DFT results

Formula; Symmetry; Case; Functional; Remark; Result
CoNa4O4; P-1, #2; neutral vacancy on the Na sublattice (site 3 of 4), 36-atom cell, μi = μi(pure element); HSE06; "not the ground state; doubtful: it includes the strain energy of another functional's geometry"; E_f 3.92 eV
In2AuPd8; C2/m, #12; -; PET-MAD-S 1.6 (machine-learned potential); -; lowest Γ-point phonon frequency excluding acoustic modes (imaginary reported as negative) 75.12 1/cm
Cd4BeTe5; I-4, #82; Se replacing Te (next to 4 Cd), sublattice concentration 1/20; PET-OMat-S (machine-learned potential); -; energy of substitution -0.34 eV
Ni8Ru; I4/mmm, #139; -; r²SCAN; -; "length of lattice vector a 7.475 angstrom; c-axis length 3.540 angstrom"
Ni6Pd2N; -; thin film exposing the (111) face, ~8 Å thick, indexed on the ordered crystal's axes, outermost Ni replaced by Cu; LDA; doubtful; work function φ 5.40 eV
RbAuHgS2; P-1; N substituting for S, 1 in 12; HSE06; doubtful; calculated width of the largest electronic gap close to EF 1.250 eV
MgTe; F-43m; Sn substituting for Te, 1 in 27; r²SCAN+D3(BJ)-ATM; -; "net spin magnetisation per cell 2 μ_B; largest local spin magnetic moment μ_spin 0.605 μ_B"
Zn2Pt3V; P4/mmm, #123; -; r²SCAN; -; density of states N(E) averaged over approximately EF ± 0.2 eV 0.502 states/eV per atom
Al2NiRu2(110) surface; I4mm, #107; 6.2 Å thin film; HSE06; -; work function φ 4.90 eV
Al2VTi(100) surface; I4/mmm, #139; 7.7 Å thin film; HSE06; doubtful: it includes the strain energy of another functional's geometry; γ_surf 1.95 J/m2
AgPt8; I4/mmm, #139; neutral vacancy on the Pt sublattice (next to 2 Ag and 8 Pt), 27-atom supercell, Pt-rich conditions; PET-OMat-S (machine-learned potential); -; E_f 0.84 eV
Au4Ti3(100) surface; I4/mmm, #139; 8.4 Å thin film; PET-OMat-S (machine-learned potential); -; γ_surf 1.75 J/m2
SrZn11; I41/amd; Ag substituting for Zn (site 3 of 3), 1 in 22; r²SCAN; -; "length of lattice vector a 10.65 angstrom; c-axis length 6.813 angstrom; ⟨d⟩ from the doped site to its 10 NNs 2.741 angstrom; relative change in mean atomic volume 1.108 %"
BiCaO2Cl; P21/m, #11; -; SevenNet-l3i5+D3(BJ) (machine-learned potential); -; V/N 19.7 Å³/atom
BeGeN2; Pna21; (100) surface, 12.9 Å film; HISS; -; ionisation energy 6.62 eV
AlRu4Ta2Ti; -; thin film exposing the (110) face, ~9 Å thick, outermost Al replaced by Ir; HISS; -; work function φ 4.85 eV
RuLaGe; P4/nmm, #129; -; HISS; -; density of states N(E) averaged over approximately EF ± 0.2 eV 0.646 states/eV per atom
Mo4W8V(10-11) surface; R-3m, #166; 7.6 Å thin film; HSE06; -; density of states N(E) averaged over approximately EF ± 0.2 eV 0.605 states/eV per atom
Pt3WRe2Hf6; Cmmm, #65; -; r²SCAN; -; ΔEf -0.74 eV/atom
MoNbS2Se2; Imm2, #44; -; rVV10; -; density of states N(E) averaged over approximately EF ± 0.4 eV 0.404 states/eV per atom
ZrTiCrN3(110) surface; I4mm, #107; 4.3 Å thin film; PET-OMat-S (machine-learned potential); -; γ_surf 0.98 J/m2
ordered Hf1.5Ti2.5Ru; P1, #1; -; r²SCAN; -; mean nearest-neighbour (NN) distance of hafnium for a coordination number of 14 3.050 angstrom
BaTeS3; Pnma, #62; Sr replacing Ba, sublattice concentration 1/8; HSE06; -; "calculated width of the largest electronic gap close to EF 2.733 eV; calculated E_LUMO − E_HOMO 2.733 eV"
Ga2Co2Sr(100) surface; I4/mmm, #139; 8.3 Å thin film; PBEsol; -; net magnetic moment μ 0.30 μB/atom
KGeTaS5; P-1; Hf substituting for Ta, 1 in 6; r²SCAN+rVV10; doubtful: it includes the strain energy of another functional's geometry; energy of substitution -0.57 eV
K2MgH3F; Immm; (001) surface, 13.3 Å film; r²SCAN; -; γ_surf 0.15 J/m2
AlAu6Y; C2/m, #12; -; LDA; -; density of states N(E) averaged over approximately EF ± 0.4 eV 0.305 states/eV per atom
PbCdS2; P1; neutral Pb vacancy (site 3 of 3), 24-atom cell, from the pure elements; HSE06; doubtful: it includes the strain energy of another functional's geometry; E_f 2.65 eV
AgPdZr(110) surface; I4mm, #107; 12.3 Å thin film; r²SCAN+SOC; doubtful: it includes the strain energy of another functional's geometry; γ_surf 1.49 J/m2
Bi2RhCa(101) surface; P4/nmm, #129; 8.2 Å thin film; PET-OMat-S (machine-learned potential); -; γ_surf 0.41 J/m2
CdZnS2; Pmn21; (110) surface, 13.7 Å film; MS-B86bl; -; calculated Eg (direct) 2.105 eV
ZnSr; Pnma, #62; neutral vacancy on the Zn sublattice, 32-atom supercell, Sr-rich conditions; PBEsol; -; E_f 0.33 eV